When GaAl2Sb3 (gallium aluminum antimonide) in C222 is calculated with GGA-PBEsol, the volume per atom is 29.0 Å³/atom.